| Compound | Case | Functional | Remark | Standard Gibbs energy change (ΔG°, 25 °C) [kJ mol⁻¹] |
|---|---|---|---|---|
| aqueous conversion of [Sr(NH3)(H2O)8]²⁺ (tricapped trigonal prismatic, singlet) to [Sr(NH3)(H2O)7]²⁺ (square antiprismatic, singlet) | equation balanced using liquid H2O | PBE0-D3(BJ)/SMD//B3LYP-D4 with no outer waters | not checked against measurements | -10.9 |
| the aqueous conversion of [Al(H3SiO4)(OH)(H2O)4]⁺ (octahedral, singlet, ligand bound by 1 O, protonated at O ×3) to [Al(H3SiO4)(OH)(H2O)3]⁺ (trigonal bipyramidal, singlet, ligand bound by 1 O, protonated at O ×3) | balanced by liquid water; ligand, in any protonation state: silicate | PBE0-D3(BJ)/SMD//B3LYP-D4 with no outer waters | not checked against measurements | 1.1 |
| aqueous conversion of [NiCl3(OH)(H2O)]²⁻ (distorted trigonal bipyramidal, triplet) to [NiCl3(OH)]²⁻ (tetrahedral, triplet) | equation balanced using liquid H2O | LC-ωPBE-D3(BJ)/SMD//B3LYP-D4 with no outer waters | not checked against measurements; a species may have a lower form | -19.9 |
| aqueous conversion of [Ta(C2H3O2)(OH)4(H2O)] (octahedral, singlet, ligand bound by 1 carboxyl O) to [Ta(C2H3O2)(OH)4] (octahedral, singlet, ligand bound by 2 carboxyl O) | balanced by liquid water; ligand, in any protonation state: acetate | r2SCAN-D4/SMD//B3LYP-D4 with no outer waters | not checked against measurements | 10.9 |
| aqueous conversion of [MnF5]²⁻ (square pyramidal, quintet) to [MnF5(H2O)]²⁻ (octahedral, quintet) | equation balanced using liquid H2O | ωB97M-V/SMD//B3LYP-D4 with no outer waters | not checked against measurements | 5.4 |
| aqueous conversion of [Ge(HPO4)(OH)3]⁻ (tetrahedral, singlet, ligand bound by 1 phosphoryl O, protonated at phosphoryl O) to [Ge(H2PO4)(OH)4]⁻ (trigonal bipyramidal, singlet, ligand bound by 1 phosphoryl O, protonated at phosphoryl O ×2) | balanced by liquid water; ligand, in any protonation state: phosphate | r2SCAN-D4/SMD//B3LYP-D4 with no outer waters | not checked against measurements | -2.9 |
| aqueous conversion of [Sb(C3H2O4)(OH)2(H2O)]⁻ (seesaw, singlet, ligand bound by 1 carboxyl O) to [Sb(C3H2O4)(OH)2]⁻ (seesaw, singlet, ligand bound by 2 carboxyl O) | balanced by liquid water; ligand, in any protonation state: malonate | r2SCAN-D4/SMD//B3LYP-D4 with no outer waters | not checked against measurements | -8.7 |
| the aqueous conversion of [Ga(C6H4NO2)(H2O)4]²⁺ (octahedral, singlet, ligand bound by 1 carboxyl O and 1 ring N) to [Ga(C6H5NO2)(OH)(H2O)4]²⁺ (octahedral, singlet, ligand bound by 1 carboxyl O, protonated at ring N) | balanced by liquid water; ligand, in any protonation state: picolinate | PBE0-D3(BJ)/SMD//B3LYP-D4 with no outer waters | not checked against measurements | 23.1 |
| the aqueous conversion of [Zn(C5H7O2)(OH)(H2O)3] (octahedral, singlet, ligand bound by 2 carbonyl O) to [Zn(C5H7O2)(OH)(H2O)] (tetrahedral, singlet, ligand bound by 2 carbonyl O) | balanced by liquid water; ligand, in any protonation state: acetylacetonate | PBE0-D3(BJ)/SMD//B3LYP-D4 with no outer waters | not checked against measurements | -22.4 |
| aqueous conversion of [Hg(NH3)(OH)(H2O)2]⁺ (distorted seesaw, singlet) to [Hg(NH3)(OH)(H2O)]⁺ (T-shaped, singlet) | equation balanced using liquid H2O | ωB97M-V/SMD//B3LYP-D4 with no outer waters | not checked against measurements | -4.1 |
| aqueous conversion of [Cu(C7H6N2)(OH)(H2O)4]⁺ (octahedral, doublet, ligand bound by 1 ring N, protonated at ring N) to [Cu(C7H6N2)(OH)(H2O)2]⁺ (square planar, doublet, ligand bound by 1 ring N, protonated at ring N) | balanced by liquid water; ligand, in any protonation state: benzimidazole | PBE0-D3(BJ)/SMD//B3LYP-D4 with no outer waters | not checked against measurements | -8.2 |
| the aqueous conversion of [Ag(HSO4)(H2O)3] (roughly tetrahedral, singlet, ligand bound by 1 sulfuryl O, protonated at sulfuryl O) to [Ag(HSO4)(H2O)2] (T-shaped, singlet, ligand bound by 1 sulfuryl O, protonated at sulfuryl O) | balanced by liquid water; ligand, in any protonation state: sulfate | r2SCAN-D4/SMD//B3LYP-D4 with no outer waters | not checked against measurements | 3.0 |
| aqueous conversion of [La(OH)2(H2O)6]⁺ (square antiprismatic, singlet) to [La(OH)2(H2O)5]⁺ (capped trigonal prismatic, singlet) | equation balanced using liquid H2O | ωB97M-V/SMD//B3LYP-D4 with 12 explicit outer waters and a learned potential's vibrations | not checked against measurements; unsure by about 10 kJ/mol | 29.0 |
| the aqueous conversion of [Bi(NH3)3(H2O)3]³⁺ (roughly octahedral, singlet) to [Bi(NH3)3(H2O)2]³⁺ (square pyramidal, singlet) | balanced by liquid water | r2SCAN-D4/SMD//B3LYP-D4 with no outer waters | not checked against measurements | 5.6 |
| aqueous conversion of [VOCl(OH)(H2O)3]⁺ (distorted octahedral, singlet) to [VOCl(OH)(H2O)2]⁺ (square pyramidal, singlet) | equation balanced using liquid H2O | LC-ωPBE-D3(BJ)/SMD//B3LYP-D4 with no outer waters | not checked against measurements | 14.9 |
| aqueous conversion of [Zr(NH3)(OH)2(H2O)5]²⁺ (dodecahedral, singlet) to [Zr(NH3)(OH)2(H2O)3]²⁺ (octahedral, singlet) | equation balanced using liquid H2O | ωB97M-V/SMD//B3LYP-D4 with no outer waters | not checked against measurements | -16.1 |